Compound; Symmetry; Theory; Volume per atom [Å3/atom]
Zr2TaNbO8F2; P2; r2SCAN+D3(BJ)-ATM; 13.2